First-principles data

r2SCAN on HSE06 geometries predicts that a tin substitutional on titanium (Sn_Ti) in anatase titanium(IV) oxide [I4_1/amd] (charge +1, spin 1/2, about C2v symmetry, nucleus: Ti with 6 O at 1.81 to 2.13 Å, 2.13 Å from the atom with the most spin, mean of 2 alike) (remark: in a test radical the isotropic part was over 25% off the all-electron value) has a ⁴⁷Ti Fermi contact term a_iso of 4.05 MHz and a ⁴⁷Ti anisotropic hyperfine coupling b (A∥ = a + 2b) of -0.18 MHz.

HSE06 gives an oxygen–strontium divacancy (V_O–V_Sr) in antiferrodistortive strontium titanium trioxide (charge +1, spin 1/2, on the O site with 4 Sr and 2 Ti at a mean 2.49 Å, about C1 symmetry, nucleus: Ti with 6 O at 1.80 to 2.30 Å, 2.3 Å from the atom with the most spin) (remark: this charge is never the stable one; some of the distortion may be the host's own) a ⁴⁷Ti Fermi contact term a_iso of 0.94 MHz, a ⁴⁷Ti anisotropic hyperfine coupling b (A∥ = a + 2b) of -0.35 MHz, a quadrupole coupling constant eQV_zz/h for titanium-47 of 26.7 MHz, a nuclear quadrupole coupling asymmetry η of 0.22, a Voronoi spin population of the atom of -0.005 electrons and an integrated d spin density inside the atomic PAW sphere of -0.005 electrons.

PBEsol on HSE06 geometries predicts that a titanium substitutional on zirconium (Ti_Zr) in baddeleyite (zirconium(IV) oxide) (charge +1, spin 1/2, about C1 symmetry, nucleus: Ti with 7 O at 1.86 to 2.29 Å, part of the defect, 2.07 Å from the atom with the most spin) (remark: transition-metal guests' couplings missed their lab check; a lower, rearranged state exists; much of the isotropic part may be the PAW potential's error; the orbital term is left out, and may be large) has a ⁴⁷Ti Fermi contact term a_iso of 2.24 MHz.

r2SCAN on HSE06 geometries predicts that a titanium substitutional on silicon (Ti_Si) in β-trisilicon tetranitride [P6_3/m] (charge -1, spin 1/2, about Cs symmetry, nucleus: Ti with 4 N at 1.93 to 1.99 Å, part of the defect and with the most spin) (remark: transition-metal guests' couplings missed their lab check; much of the isotropic part may be the PAW potential's error; the orbital term is left out, and may be large; in a test radical the isotropic part was over 25% off the all-electron value) has a ⁴⁷Ti Fermi contact term a_iso of 19.3 MHz.

PBEsol on HSE06 geometries gives interstitial Ti in 4H-SiC [P63mc] (4H polytype, charge +2, spin 1, about C3v symmetry, nucleus: Ti with 6 C at 2.09 to 2.34 Å and 6 Si at 2.22 to 2.53 Å, part of the defect and with the most spin) (remark: transition-metal guests' couplings missed their lab check; much of the isotropic part may be the PAW potential's error; the orbital term is left out, and may be large) a ⁴⁷Ti Fermi contact term a_iso of 14.7 MHz.

DD-PBE0 on HSE06 geometries predicts that a titanium substitutional on hafnium (Ti_Hf) in monoclinic hafnium(IV) oxide [P2_1/c] (charge +1, spin 1/2, about C1 symmetry, nucleus: Ti with 7 O at 1.88 to 2.24 Å, part of the defect, 2.07 Å from the atom with the most spin) (remark: transition-metal guests' couplings missed their lab check; much of the isotropic part may be the PAW potential's error; the orbital term is left out, and may be large) has a ⁴⁷Ti Fermi contact term a_iso of 3.11 MHz.